Simulation summary

compound  case  method  remark  defect charge transition energy (+1/0) above the valence band edge of orthorhombic Hf₀.₅Zr₀.₅O₂ [eV]
O vacancy near the interface of orthorhombic Hf₀.₅Zr₀.₅O₂(100) on amorphous Al₂O₃  3.4 Å into the amorphous Al2O3 from interface 1, at a site bonded to 3 Al  r²SCAN  one site in one model; a metastable level in HSE06; the same calculation in HSE06 missed its lab check  3.27